According to r²SCAN+U, Ba6Mo5BO23 [P-1] (no spin) has a density of 4.65 g/cm^3.
At the r2SCAN meta-GGA level, L12 Pt<sub>3</sub>Ga [Pm-3m] shows a density of 18.23 g/cm^3, an E<sub>hull</sub> (compound itself excluded from the hull) of 21 meV per atom, a cohesive energy of 5.43 eV/atom and an electronic density of states at the Fermi level N(E<sub>F</sub>) of 0.68 per eV per atom.